Compound  Symmetry  System  Theory  Remark  Result
H⁺ release from [Zn(NH₃)₃(H₂O)₃]²⁺ yielding [Zn(NH₃)₃(OH)]⁺ + 2 H₂O in water  -  -  PBE0-D3(BJ)/SMD//B3LYP-D4 with no outer waters and a literature proton hydration energy  the same calculation in ωB97M-V/SMD missed its lab check; the method's mean absolute error on like measurements is 4.1 log units  ionisation constant pKa at 25 °C 5.5
16-formula-unit anatase TiO₂ cell containing 1 Ba_Ti and 1 oxygen vacancy (V_O)  -  lowest-energy config. found, stress σ = 0, s.g. P1  PBEsol  not checked against measurements; the anatase cell is partly reconstructed  ω_min of the optical phonons at Γ (47-atom cell, nonanalytic term excluded) 46 1/cm; highest long-wavelength optical phonon frequency (47-atom cell, no longitudinal-transverse splitting) 887 1/cm
OH⁻ attack on SiH₂(SiH₃)–F (molecular model of silicon after a halogen etch) in water with rupture of the Si–F bond  -  3 additional explicit H₂O, etchant at 1 mol L⁻¹, associative reaction path  ωB97M-V/SMD//B3LYP-D4  this method missed its lab check; rough, as its top isn't a saddle  largest free energy barrier at 25 °C measured from the reactants or any preceding minimum 34.5 kJ/mol; log₁₀(k_TST/s⁻¹) per bond (25 °C, [etchant] = 1 M) 6.7
monoclinic hafnium oxide  -  tin substitutional on hafnium, charge -2, atom: Sn with 7 O at 2.14 to 2.60 Å, part of the defect  HSE06 ΔSCF on r2SCAN geometries  such values missed their lab check, which had only other elements  Sn 3d binding energy minus that of tin substituting for hafnium in charge state 0 -2.48 eV
the reaction CH2C(C)C* + O* → CHC(C)C* + OH* on Ru(10-15)  -  -  r2SCAN+rVV10//rev-vdW-DF2  not checked against measurements  reaction energy with each species adsorbed separately 1.05 eV
dimerized Si(100)-(2×1) surface saturated with one H atom per dimer atom  -  reaction Mo(MeCp)(CO)2(NO) → Mo(CO)2(NO)* + MeCp* (opening one of the surface's Si-Si bonds; Mo(MeCp)(CO)2(NO) = dicarbonyl(methylcyclopentadienyl)(nitrosyl)molybdenum), 1.18 nm² supercell  HSE06-D3(BJ)//r2SCAN+rVV10  r2SCAN+rVV10 missed its lab check on barriers; a lower path may exist  transition-state energy relative to the adsorbed state 2.68 eV; energy of the transition state with respect to the separated reactants 1.98 eV
a-InGaZnO₄ (cooling rate 270 K/ps)  -  8 O atoms (those within 4 Å of the defect) at an O vacancy (charge +2; the missing O was bonded to 2 In and 1 Ga; nearest metals Ga at 1.9 Å, In at 2.4 Å, In at 2.6 Å, Ga at 3.5 Å and Ga at 3.5 Å)  r2SCAN  not checked against measurements; a learned potential made the glass; without the cell's charged background, about 0.2 eV higher per unit of positive charge  average initial-state O 1s core-level binding energy shift relative to the same atoms in the defect-free structure 0.41 eV
tantalum carbide  Fm3̄m, #225  neutral tantalum vacancy defect, Ta chemical potential set to that of the pure element  PBEsol on rescaled r2SCAN geometries  not checked against measurements  formation energy 4.13 eV
Ni(PF3) adsorbed on Al/Ni-terminated NiAl(110)  -  -  RPBE//rev-vdW-DF2  the same calculation in rev-vdW-DF2 missed its lab check  formation energy (reference phases: Ni(s), HF(g), PH₃(g), H₂(g)) -1.14 eV
OH-terminated amorphous SiO₂ (4.1 OH nm⁻²)  -  H2 adsorbed on a full inhibitor layer of ethanol (bound by EtOH + OH* → C2H5O* + H2O; 3.4 per nm²), 1.45 nm² supercell  transition-state theory on HSE06-D3(BJ)//r2SCAN+rVV10  r2SCAN+rVV10 missed its lab check on layers' densities and losses; one patch of a glass that a learned potential made; the slab has a lower form  Arrhenius Ea for molecular desorption at 250 °C 0.03 eV; log10[k_des,mol (s⁻¹)] at 150 °C 11.9; log10[k_des,mol (s⁻¹)] at 250 °C 12.0; log10[k_des,mol (s⁻¹)] at 350 °C 12.0; log10[k_des,mol (s⁻¹)] at 450 °C 12.0
amorphous In-Ga-Zn oxide (In:Ga:Zn = 1:3:6)  -  O atom (bonded to 1 Ga and 3 Zn; 2.63 Å from the defect) at an O vacancy (charge 0; the missing O was bonded to 1 Ga and 3 Zn; nearest metals Zn at 2.1 Å, Zn at 2.1 Å, Zn at 2.5 Å, Ga at 2.6 Å and Ga at 3.1 Å)  LAK on r2SCAN geometries  such values missed their lab check; a learned potential made the glass  ¹⁷O NMR quadrupolar coupling parameter C_Q 4.14 MHz
polar orthorhombic (Pca21) ZrO2 with Al on 12.5% of the cation sites and F on 6.25% of the anion sites  -  stress-free, one quasi-random Zr28Al4O60F4 cell  HSE06  not checked against measurements; the polar phase is strongly distorted; a more distorted form of the stress-free polar phase is lower  a lattice parameter 5.346 Å; b-axis length 4.995 Å; lattice constant c 5.078 Å
dangling bond of Si3≡C• type near the SiO₂ interface with both polar faces of 4H-SiC (model 4)  -  0.8 Å into the 4H-SiC from interface 2, the C face, (000-1), of 4H-SiC against SiO2, total charge 0, reaction: C• + H2 → C-H + H  HSE06  one path at one site in one model; this method missed its lab check  initial-state energy relative to the isolated neutral dangling bond and gas-phase H₂ 0.26 eV; ΔETS vs. DB⁰ + H₂(g) 0.65 eV; energy change from the isolated neutral dangling bond and gaseous H₂ to the final state 0.29 eV; ΔE(∞), reactants and products each at infinite separation 0.10 eV
wurtzite beryllium oxide  P6₃mc, #186  interstitial chlorine diffusion, path: the lowest for long-range travel, charge -1  r2SCAN  a rival form or path lies close; not checked against measurements  migration volume ΔVm = ∂Em/∂P 1.0 Å³; dE_m/dε for in-plane biaxial strain, (001) plane (ε > 0 in tension) -125 meV/%; minimum strain derivative of the migration barrier over orientations, uniaxial stress along [100] (tensile strain positive) -136 meV/%; max. dE_m/dε over orientations (uniaxial stress ∥ [100], tensile ε > 0) 57 meV/%
ligand substitution [Ni(H₂O)₆]²⁺ + C₆H₅O⁻ ⇄ [Ni(C₆H₅O)(H₂O)₅]⁺ + H₂O in aqueous medium  -  ligand, in any protonation state: phenolate  ωB97M-V/SMD//B3LYP-D4 with 12 explicit outer waters  this method missed its lab check; the method's mean absolute error on like measurements is 1.8 log units  log₁₀ K_bind (25 °C) 4.9; standard-state reaction Gibbs free energy (25 °C) -28.0 kJ/mol
wurtzite-structure Al₀.₆₇Sc₀.₃₃N with 8.33% of its cation sites occupied by B  -  (0001) growth plane, -3% biaxial strain, one quasi-random Al₂₈Sc₁₆B₄N₄₈ simulation cell, free of domain walls  r2SCAN+rVV10  not checked against measurements  C11 318 GPa; C12 171 GPa; C13 128 GPa; C33 252 GPa; C44 73 GPa